Relaxed structures from a DFT study of AlH(CH3)2 adsorbed on Al-terminated Al3Ti(110) precovered with 17.1 Al per nm²

They can include metastable forms and reference structures, such as a clean host or a free molecule. Learned potentials proposed many of the starting structures, and made any amorphous part.

A slab (Al91C2H7Ti18), relaxed in rev-vdW-DF2 with the first 48 atoms held:
118
Lattice="10.842 0 0 -2.7105 12.9145 0 0 0 27.5" pbc="T T F"
Al 1.355 2.152 6
Al 4.066 2.152 6
Al 6.776 2.152 6
Al 9.487 2.152 6
Al -1.355 6.457 6
Al 1.355 6.457 6
Al 4.066 6.457 6
Al 6.776 6.457 6
Al -1.355 10.762 6
Al 1.355 10.762 6
Al 4.066 10.762 6
Al 6.776 10.762 6
Al 0 0 7.355
Ti 2.711 0 7.355
Al 5.421 0 7.355
Ti 8.132 0 7.355
Ti 0 4.305 7.355
Al 2.71 4.305 7.355
Ti 5.421 4.305 7.355
Al 8.132 4.305 7.355
Al 0 8.61 7.355
Ti 2.711 8.61 7.355
Al 5.421 8.61 7.355
Ti 8.131 8.61 7.355
Al 1.355 2.152 8.71
Al 4.066 2.152 8.71
Al 6.776 2.152 8.71
Al 9.487 2.152 8.71
Al -1.355 6.457 8.71
Al 1.355 6.457 8.71
Al 4.066 6.457 8.71
Al 6.776 6.457 8.71
Al -1.355 10.762 8.71
Al 1.355 10.762 8.71
Al 4.066 10.762 8.71
Al 6.776 10.762 8.71
Ti 0 0 10.066
Al 2.711 0 10.066
Ti 5.421 0 10.066
Al 8.132 0 10.066
Al 0 4.305 10.066
Ti 2.71 4.305 10.066
Al 5.421 4.305 10.066
Ti 8.132 4.305 10.066
Ti 0 8.61 10.066
Al 2.711 8.61 10.066
Ti 5.421 8.61 10.066
Al 8.131 8.61 10.066
Al 6.776 2.149 11.412
Al 1.353 2.154 11.405
Al 4.067 2.152 11.407
Al 9.489 2.151 11.411
Al 1.354 6.455 11.409
Al 4.063 6.454 11.409
Al 6.776 6.457 11.416
Al 9.482 6.456 11.41
Al -1.358 10.761 11.409
Al 1.353 10.758 11.402
Al 4.068 10.759 11.405
Al 6.775 10.764 11.403
Ti 2.709 0 12.697
Ti -0.001 4.3 12.713
Ti 5.422 4.299 12.713
Ti 2.705 8.607 12.715
Ti 8.12 8.609 12.745
Ti 5.428 12.901 12.734
Al -0.008 8.601 12.841
Al 0.007 0.009 12.863
Al 2.71 4.287 12.86
Al 8.133 4.285 12.861
Al 5.41 8.594 12.855
Al 2.711 12.907 12.859
Al 1.356 2.13 14.129
Al 4.068 2.141 14.126
Al 6.781 2.13 14.139
Al 9.492 2.131 14.136
Al 1.355 6.425 14.126
Al 4.061 6.436 14.13
Al 6.781 6.433 14.144
Al 9.489 6.431 14.134
Al 1.351 10.747 14.105
Al 4.068 10.737 14.127
Al -1.356 10.762 14.113
Al 6.777 10.756 14.098
Al 0.004 4.254 15.518
Al 5.421 4.263 15.513
Al 2.73 8.569 15.518
Al 0.001 12.876 15.485
Al 8.163 8.551 15.581
Al 5.432 12.847 15.562
Al 2.71 4.25 15.742
Al 8.136 4.242 15.744
Al 0.032 8.523 15.679
Al 5.447 8.526 15.707
Al 2.709 12.873 15.725
Al 8.137 12.822 15.79
Al -1.284 10.682 16.901
Al 1.347 10.693 16.919
Al 4.022 10.673 16.897
Al 1.354 2.079 16.972
Al 4.067 2.094 16.966
Al 6.773 2.094 16.979
Al 9.495 2.087 16.967
Al 1.369 6.393 16.967
Al 4.072 6.395 16.969
Al 6.789 6.367 16.975
Al 9.5 6.383 16.977
Al 6.843 10.63 17.024
H 6.858 10.53 18.759
Al 5.197 10.595 19.319
H 8.102 0.268 19.46
H 5.242 8.026 19.671
C 4.996 12.39 20.116
C 4.835 8.884 20.228
H 3.752 8.72 20.347
H 3.936 12.62 20.31
H 5.533 12.449 21.077
H 5.285 8.878 21.235

A slab (Al91C2H7Ti18), relaxed in rev-vdW-DF2 with the first 48 atoms held:
118
Lattice="10.842 0 0 -2.7105 12.9145 0 0 0 27.5" pbc="T T F"
Al 1.355 2.152 6
Al 4.066 2.152 6
Al 6.776 2.152 6
Al 9.487 2.152 6
Al -1.355 6.457 6
Al 1.355 6.457 6
Al 4.066 6.457 6
Al 6.776 6.457 6
Al -1.355 10.762 6
Al 1.355 10.762 6
Al 4.066 10.762 6
Al 6.776 10.762 6
Al 0 0 7.355
Ti 2.711 0 7.355
Al 5.421 0 7.355
Ti 8.132 0 7.355
Ti 0 4.305 7.355
Al 2.71 4.305 7.355
Ti 5.421 4.305 7.355
Al 8.132 4.305 7.355
Al 0 8.61 7.355
Ti 2.711 8.61 7.355
Al 5.421 8.61 7.355
Ti 8.131 8.61 7.355
Al 1.355 2.152 8.71
Al 4.066 2.152 8.71
Al 6.776 2.152 8.71
Al 9.487 2.152 8.71
Al -1.355 6.457 8.71
Al 1.355 6.457 8.71
Al 4.066 6.457 8.71
Al 6.776 6.457 8.71
Al -1.355 10.762 8.71
Al 1.355 10.762 8.71
Al 4.066 10.762 8.71
Al 6.776 10.762 8.71
Ti 0 0 10.066
Al 2.711 0 10.066
Ti 5.421 0 10.066
Al 8.132 0 10.066
Al 0 4.305 10.066
Ti 2.71 4.305 10.066
Al 5.421 4.305 10.066
Ti 8.132 4.305 10.066
Ti 0 8.61 10.066
Al 2.711 8.61 10.066
Ti 5.421 8.61 10.066
Al 8.131 8.61 10.066
Al 4.07 2.144 11.421
Al 6.77 2.149 11.418
Al 1.356 2.155 11.408
Al 9.481 2.154 11.414
Al -1.354 6.461 11.411
Al 1.353 6.464 11.4
Al 4.067 6.46 11.405
Al 6.772 6.458 11.412
Al -1.354 10.763 11.407
Al 1.358 10.762 11.402
Al 4.062 10.766 11.41
Al 6.776 10.762 11.409
Ti 8.121 0.009 12.73
Ti -0.002 4.315 12.719
Ti 5.411 4.303 12.728
Ti 2.713 8.603 12.731
Ti 8.136 8.619 12.711
Ti 0.007 12.907 12.701
Al 2.704 4.314 12.816
Al 8.122 4.309 12.845
Al -0.001 0.008 12.854
Al 0.004 8.643 12.851
Al 5.424 8.643 12.867
Al 2.71 12.908 12.899
Al 4.066 2.125 14.14
Al 1.359 2.16 14.119
Al 9.479 2.164 14.135
Al -1.339 6.49 14.13
Al 1.361 6.479 14.104
Al 4.067 6.476 14.126
Al 6.784 6.496 14.123
Al -1.355 10.782 14.128
Al 1.367 10.772 14.123
Al 4.058 10.787 14.133
Al 6.774 10.788 14.135
Al 6.752 2.167 14.161
Al 8.016 0.082 15.535
Al 0.046 4.324 15.524
Al 5.478 4.391 15.52
Al 2.706 8.632 15.546
Al 8.128 8.667 15.508
Al 0.029 12.884 15.479
Al 2.739 4.338 15.576
Al 10.808 0.057 15.71
Al 8.203 4.413 15.668
Al 0.006 8.667 15.734
Al 5.417 8.722 15.761
Al 5.326 0.359 16.215
Al 1.436 2.155 16.911
Al 1.374 6.473 16.94
Al 4.107 6.534 16.916
Al 6.809 6.563 16.945
Al 9.55 2.244 16.97
Al 6.88 2.407 17.027
Al -1.321 6.531 16.975
Al -1.377 10.813 16.975
Al 1.34 10.854 16.963
Al 4.021 10.908 16.955
Al 6.757 10.876 16.981
Al 4.087 2.695 17.294
H 4.063 3.668 18.743
H 0.677 4.126 19.056
Al 3.148 5.12 19.15
C 1.369 4.543 19.803
H 5.383 6.071 20.12
H 0.859 5.394 20.286
C 4.322 6.098 20.41
H 4.025 7.155 20.497
H 1.528 3.771 20.577
H 4.228 5.641 21.41

A slab (Al91C2H7Ti18), relaxed in rev-vdW-DF2 with the first 48 atoms held:
118
Lattice="10.842 0 0 -2.7105 12.9145 0 0 0 27.5" pbc="T T F"
Al 1.355 2.152 6
Al 4.066 2.152 6
Al 6.776 2.152 6
Al 9.487 2.152 6
Al -1.355 6.457 6
Al 1.355 6.457 6
Al 4.066 6.457 6
Al 6.776 6.457 6
Al -1.355 10.762 6
Al 1.355 10.762 6
Al 4.066 10.762 6
Al 6.776 10.762 6
Al 0 0 7.355
Ti 2.711 0 7.355
Al 5.421 0 7.355
Ti 8.132 0 7.355
Ti 0 4.305 7.355
Al 2.71 4.305 7.355
Ti 5.421 4.305 7.355
Al 8.132 4.305 7.355
Al 0 8.61 7.355
Ti 2.711 8.61 7.355
Al 5.421 8.61 7.355
Ti 8.131 8.61 7.355
Al 1.355 2.152 8.71
Al 4.066 2.152 8.71
Al 6.776 2.152 8.71
Al 9.487 2.152 8.71
Al -1.355 6.457 8.71
Al 1.355 6.457 8.71
Al 4.066 6.457 8.71
Al 6.776 6.457 8.71
Al -1.355 10.762 8.71
Al 1.355 10.762 8.71
Al 4.066 10.762 8.71
Al 6.776 10.762 8.71
Ti 0 0 10.066
Al 2.711 0 10.066
Ti 5.421 0 10.066
Al 8.132 0 10.066
Al 0 4.305 10.066
Ti 2.71 4.305 10.066
Al 5.421 4.305 10.066
Ti 8.132 4.305 10.066
Ti 0 8.61 10.066
Al 2.711 8.61 10.066
Ti 5.421 8.61 10.066
Al 8.131 8.61 10.066
Al 4.064 2.15 11.409
Al 9.491 2.149 11.414
Al 1.352 2.152 11.41
Al 6.776 2.15 11.406
Al -1.355 6.456 11.416
Al 1.355 6.455 11.405
Al 4.066 6.454 11.401
Al 6.783 6.453 11.408
Al -1.357 10.768 11.424
Al 1.355 10.761 11.405
Al 4.073 10.764 11.408
Al 6.786 10.766 11.419
Ti 2.705 0.001 12.715
Ti 5.415 4.293 12.701
Ti 2.722 8.604 12.691
Ti 8.149 8.61 12.741
Ti 5.43 12.91 12.724
Ti -0.008 4.317 12.764
Al 2.704 4.276 12.848
Al 0.017 8.612 12.844
Al 5.437 8.605 12.829
Al 0.002 0.004 12.897
Al 8.125 4.266 12.855
Al 2.712 12.902 12.864
Al 1.338 2.142 14.138
Al 4.058 2.123 14.128
Al 6.773 2.132 14.132
Al 9.489 2.131 14.144
Al 4.05 6.435 14.102
Al 6.766 6.411 14.107
Al 9.483 6.448 14.129
Al 1.343 6.477 14.124
Al 1.349 10.727 14.121
Al 4.072 10.762 14.123
Al -1.354 10.759 14.15
Al 6.793 10.753 14.155
Al 2.675 0.009 15.509
Al 5.392 4.256 15.488
Al 2.65 8.591 15.475
Al 5.467 12.868 15.524
Al -0.026 4.308 15.624
Al 5.34 8.537 15.63
Al 8.068 8.526 15.559
Al 2.681 4.244 15.703
Al 8.103 4.23 15.738
Al -0.047 8.503 15.716
Al 2.706 12.856 15.743
Al 8.168 12.671 16.073
Al 4.031 6.406 16.93
Al 6.693 6.373 16.879
Al 1.377 6.453 16.91
Al 1.278 10.699 16.91
Al 1.349 2.078 16.973
Al 4.064 2.114 16.974
Al 6.767 2.079 16.979
Al 9.49 2.054 16.966
Al 6.668 10.579 16.997
Al 3.995 10.666 16.959
Al 9.391 6.356 17.078
Al -1.419 10.349 17.226
Al -0.153 8.129 18.613
H -1.414 9.347 18.684
H 9.192 5.437 19.102
C 9.405 6.509 19.292
H 8.477 6.942 19.694
H 1.732 9.374 19.892
H -0.684 6.448 20.102
C 1.056 8.536 20.119
H 1.683 7.664 20.364
H 0.471 8.804 21.014

A slab (Al91C2H7Ti18), relaxed in rev-vdW-DF2 with the first 48 atoms held:
118
Lattice="10.842 0 0 -2.7105 12.9145 0 0 0 27.5" pbc="T T F"
Al 1.355 2.152 6
Al 4.066 2.152 6
Al 6.776 2.152 6
Al 9.487 2.152 6
Al -1.355 6.457 6
Al 1.355 6.457 6
Al 4.066 6.457 6
Al 6.776 6.457 6
Al -1.355 10.762 6
Al 1.355 10.762 6
Al 4.066 10.762 6
Al 6.776 10.762 6
Al 0 0 7.355
Ti 2.711 0 7.355
Al 5.421 0 7.355
Ti 8.132 0 7.355
Ti 0 4.305 7.355
Al 2.71 4.305 7.355
Ti 5.421 4.305 7.355
Al 8.132 4.305 7.355
Al 0 8.61 7.355
Ti 2.711 8.61 7.355
Al 5.421 8.61 7.355
Ti 8.131 8.61 7.355
Al 1.355 2.152 8.71
Al 4.066 2.152 8.71
Al 6.776 2.152 8.71
Al 9.487 2.152 8.71
Al -1.355 6.457 8.71
Al 1.355 6.457 8.71
Al 4.066 6.457 8.71
Al 6.776 6.457 8.71
Al -1.355 10.762 8.71
Al 1.355 10.762 8.71
Al 4.066 10.762 8.71
Al 6.776 10.762 8.71
Ti 0 0 10.066
Al 2.711 0 10.066
Ti 5.421 0 10.066
Al 8.132 0 10.066
Al 0 4.305 10.066
Ti 2.71 4.305 10.066
Al 5.421 4.305 10.066
Ti 8.132 4.305 10.066
Ti 0 8.61 10.066
Al 2.711 8.61 10.066
Ti 5.421 8.61 10.066
Al 8.131 8.61 10.066
Al 1.356 2.156 11.412
Al 4.064 2.153 11.407
Al 6.778 2.151 11.405
Al 9.485 2.154 11.411
Al -1.354 6.456 11.404
Al 1.353 6.461 11.405
Al 4.068 6.462 11.403
Al 6.779 6.459 11.409
Al -1.355 10.762 11.416
Al 1.358 10.765 11.409
Al 4.067 10.764 11.409
Al 6.781 10.764 11.41
Ti 2.709 0.006 12.713
Ti 8.133 0.005 12.713
Ti -0.007 4.318 12.734
Ti 5.422 4.305 12.697
Ti 2.716 8.612 12.716
Ti 8.143 8.61 12.745
Al 5.429 8.618 12.841
Al -0.002 0.02 12.861
Al 5.422 0.019 12.859
Al 2.71 4.313 12.859
Al 8.124 4.297 12.864
Al 0.011 8.626 12.855
Al 1.35 2.175 14.139
Al 4.063 2.165 14.126
Al 6.776 2.176 14.129
Al 9.48 2.175 14.135
Al -1.356 6.464 14.098
Al 1.352 6.483 14.127
Al 4.07 6.473 14.105
Al 6.778 6.458 14.114
Al -1.361 10.788 14.144
Al 1.36 10.784 14.13
Al 4.065 10.794 14.127
Al 6.774 10.79 14.133
Al 2.711 0.043 15.513
Al 8.128 0.053 15.518
Al 5.421 4.344 15.485
Al 2.689 8.651 15.519
Al -0.012 4.372 15.561
Al 8.098 8.672 15.579
Al -0.005 0.065 15.744
Al 5.421 0.057 15.741
Al 2.713 4.347 15.725
Al -0.027 8.695 15.705
Al 5.387 8.699 15.68
Al 8.127 4.404 15.796
Al 1.396 6.546 16.897
Al 4.072 6.528 16.92
Al 6.702 6.541 16.902
Al 1.359 2.213 16.979
Al 4.065 2.212 16.966
Al 6.778 2.228 16.972
Al 9.478 2.221 16.968
Al 9.417 6.601 17.026
Al 1.348 10.826 16.968
Al 4.051 10.828 16.967
Al 6.762 10.839 16.977
Al -1.369 10.854 16.974
H 9.403 6.717 18.76
Al 0.221 6.628 19.319
H -0.017 4.045 19.463
H 0.22 9.198 19.667
C 0.393 4.83 20.117
C 0.609 8.334 20.228
H 1.448 4.582 20.313
H 1.695 8.479 20.349
H -0.147 4.781 21.078
H 0.157 8.349 21.233

A slab (Al91C2H7Ti18), relaxed in rev-vdW-DF2 with the first 48 atoms held:
118
Lattice="10.842 0 0 -2.7105 12.9145 0 0 0 27.5" pbc="T T F"
Al 1.355 2.152 6
Al 4.066 2.152 6
Al 6.776 2.152 6
Al 9.487 2.152 6
Al -1.355 6.457 6
Al 1.355 6.457 6
Al 4.066 6.457 6
Al 6.776 6.457 6
Al -1.355 10.762 6
Al 1.355 10.762 6
Al 4.066 10.762 6
Al 6.776 10.762 6
Al 0 0 7.355
Ti 2.711 0 7.355
Al 5.421 0 7.355
Ti 8.132 0 7.355
Ti 0 4.305 7.355
Al 2.71 4.305 7.355
Ti 5.421 4.305 7.355
Al 8.132 4.305 7.355
Al 0 8.61 7.355
Ti 2.711 8.61 7.355
Al 5.421 8.61 7.355
Ti 8.131 8.61 7.355
Al 1.355 2.152 8.71
Al 4.066 2.152 8.71
Al 6.776 2.152 8.71
Al 9.487 2.152 8.71
Al -1.355 6.457 8.71
Al 1.355 6.457 8.71
Al 4.066 6.457 8.71
Al 6.776 6.457 8.71
Al -1.355 10.762 8.71
Al 1.355 10.762 8.71
Al 4.066 10.762 8.71
Al 6.776 10.762 8.71
Ti 0 0 10.066
Al 2.711 0 10.066
Ti 5.421 0 10.066
Al 8.132 0 10.066
Al 0 4.305 10.066
Ti 2.71 4.305 10.066
Al 5.421 4.305 10.066
Ti 8.132 4.305 10.066
Ti 0 8.61 10.066
Al 2.711 8.61 10.066
Ti 5.421 8.61 10.066
Al 8.131 8.61 10.066
Al 1.349 2.149 11.418
Al 9.491 2.144 11.421
Al 4.06 2.154 11.414
Al 6.777 2.155 11.408
Al -1.354 6.46 11.405
Al 1.351 6.458 11.411
Al 4.067 6.461 11.411
Al 6.774 6.464 11.4
Al -1.359 10.765 11.41
Al 1.355 10.762 11.409
Al 4.066 10.763 11.407
Al 6.779 10.762 11.402
Ti 2.7 0.009 12.729
Ti -0.01 4.303 12.728
Ti 5.419 4.315 12.719
Ti 2.715 8.619 12.711
Ti 8.134 8.603 12.731
Ti 5.428 12.907 12.701
Al 2.701 4.309 12.845
Al 8.125 4.314 12.816
Al 5.42 0.008 12.853
Al 0.003 8.643 12.867
Al 5.425 8.643 12.851
Al 8.131 12.908 12.9
Al 9.487 2.125 14.14
Al 4.057 2.164 14.135
Al 6.78 2.16 14.118
Al -1.354 6.476 14.127
Al 1.363 6.496 14.122
Al 4.082 6.49 14.13
Al 6.781 6.479 14.104
Al -1.364 10.786 14.133
Al 1.352 10.788 14.135
Al 4.066 10.782 14.128
Al 6.788 10.772 14.123
Al 1.331 2.167 14.16
Al 2.595 0.082 15.535
Al 5.467 4.325 15.524
Al 0.058 4.391 15.52
Al 8.126 8.632 15.546
Al 2.706 8.668 15.508
Al 5.449 12.884 15.479
Al 8.16 4.338 15.577
Al 5.387 0.058 15.709
Al 2.782 4.414 15.668
Al 5.426 8.669 15.733
Al -0.005 8.722 15.762
Al 10.747 0.358 16.214
Al 6.857 2.155 16.91
Al -1.315 6.533 16.918
Al 6.793 6.475 16.94
Al 1.388 6.564 16.944
Al 4.129 2.245 16.969
Al 1.459 2.406 17.026
Al 4.099 6.533 16.976
Al 4.043 10.815 16.976
Al -1.401 10.908 16.955
Al 1.336 10.877 16.981
Al 6.761 10.855 16.964
Al 9.509 2.691 17.29
H 9.488 3.658 18.741
H 6.101 4.123 19.054
Al 8.574 5.111 19.149
C 6.793 4.541 19.801
H -0.031 6.055 20.123
H 6.285 5.396 20.279
C -1.09 6.077 20.415
H -1.389 7.133 20.512
H 6.947 3.772 20.578
H 9.66 5.611 21.411
